DFT results

## (1 0 1) Ba1 Ga2 Ir1 Zn1 surface (P4/mmm), top layer half a layer of ZnGa, then BaIrGa
DFT (r2SCAN) results
Δz of surface Zn (positive away from the slab center): -0.58 Å
Δz of surface Ga (positive away from the slab center): -0.41 Å

## (1 1 0) N4 Ta2 Zn1 surface (Fd-3m), top layer half a layer of N, then half a layer of Ta, half a layer of N and ZnTaN2
DFT (r2SCAN) results
Δz of surface N (positive away from the slab center): 0.01 Å

## MnCo3Al2 (P-3m1), (10-11) surface, ending in half a plane of Mn2Al over 3 Co
DFT (r2SCAN) results
Δz of surface Mn (positive away from the slab center): 0.00 Å
Δz of surface Al (positive away from the slab center): -0.05 Å

## Hf3P2 (Pnma), (013) surface, ending in P over P and 2 Hf
DFT (r2SCAN) results
Δz of surface P (positive away from the slab center): -0.01 Å

## YRh2 (Fd-3m), (111) surface, ending in half a plane of Rh over Y
DFT (r2SCAN) results
Δz of surface Rh (positive away from the slab center): -0.07 Å

## MgAg2Ga (Fm-3m), (110) surface, ending in MgAg2Ga over MgAg2Ga
DFT (r2SCAN) results
Δz of surface Mg (positive away from the slab center): 0.14 Å
Δz of surface Ag (positive away from the slab center): 0.03 Å
Δz of surface Ga (positive away from the slab center): 0.06 Å

## β-GeSe2 (P21/c), (012) surface, ending in Se (out of GeSe) over Ge, 2 Se (out of GeSe3), 2 Se, Se, 2 Ge, GeSe (out of GeSe3), Se, GeSe2, Ge (out of GeSe) and Se
r²SCAN+rVV10 results
Δz of surface Se (positive away from the slab center): 0.03 Å

## (0 1 0) As1 Ca1 Na1 O4 surface (Pnma), top layer half a layer of Na, then O
DFT (r2SCAN) results
Δz of surface Na (positive away from the slab center): 0.03 Å

## (1 0 -3) C9H4FeN2O4 surface (P21/c), top layer O (out of ON), then H, C (out of FeC2ON), half a layer of C4O2H2, FeCON (out of FeC2ON), C2OH, ON, C6H2, N (out of ON) and C2OH
r²SCAN+rVV10 results
Δz of surface O (positive away from the slab center): -0.06 Å

## (1 0 -1) Ca5 P8 surface (C2/m), top layer P, then P and Ca5P4
DFT (r2SCAN) results
Δz of surface P (positive away from the slab center): -0.63 Å

## (10-10) AlB2-type BaGa2 surface, top layer half a layer of Ba, then Ga
DFT (r2SCAN) results
Δz of surface Ba (positive away from the slab center): -0.06 Å

## (1 1 0) Bi1 Ca2 O6 V1 surface (Cmc21), top layer O, then CaO
DFT (r2SCAN) results
Δz of surface O (positive away from the slab center): -0.13 Å

## (10-10) Au2 Ga2 Sn1 surface (P63/mmc), top layer half a layer of Sn, then AuGa
DFT (r2SCAN) results
Δz of surface Sn (positive away from the slab center): -0.29 Å

## ScNi4Sn (F-43m), (100) surface, ending in half a plane of Sc over 2 Ni
DFT (r2SCAN) results
Δz of surface Sc (positive away from the slab center): -0.36 Å

## (0 0 1) C4 Ta1 Ti5 surface (C2/m), top layer half a layer of Ti, then Ti and C
DFT (r2SCAN) results
Δz of surface Ti (positive away from the slab center): -0.24 Å

## (1 1 0) Ca2 Ga1 Nb1 O6 surface (C2/m), top layer half a layer of Ga, then O
DFT (r2SCAN) results
Δz of surface Ga (positive away from the slab center): -0.66 Å

## (1 0 0) B2 Fe3 surface (P4/mbm), top layer half a layer of Fe, then B
DFT (r2SCAN) results
Δz of surface Fe (positive away from the slab center): -0.04 Å

## Zn4P6N12Se (I-43m), (110) surface, ending in half a plane of P over 2 N
DFT (r2SCAN) results
Δz of surface P (positive away from the slab center): 0.07 Å

## calcium difluoride (CaF2) (Fm-3m), (1 1 1) surface plane, top layer F, then Ca
DFT (r2SCAN) results
Δz of surface F (positive away from the slab center): 0.00 Å

## BiFeIrO6 (P-31c), (10-12) surface, ending in O over O, O and O
DFT (r2SCAN) results
Δz of surface O (positive away from the slab center): -0.09 Å

## NdRh2B2C (I4/mmm), (101) surface, ending in half a plane of Nd over Rh
DFT (r2SCAN) results
Δz of surface Nd (positive away from the slab center): -0.30 Å

## CuSe2 (Pnnm), (101) surface, ending in Se over Cu
DFT (r2SCAN) results
Δz of surface Se (positive away from the slab center): 0.05 Å

## (11-20) Cu3 Se1 Te3 V1 surface (R3m), top layer half a layer of Cu2Te2, then CuVTeSe
DFT (r2SCAN) results
Δz of surface Cu (positive away from the slab center): -0.42 Å
Δz of surface Te (positive away from the slab center): 0.02 Å

## NpP (Fm-3m), (111) surface, ending in half a plane of P over Np
DFT (r2SCAN) results
Δz of surface P (positive away from the slab center): -0.30 Å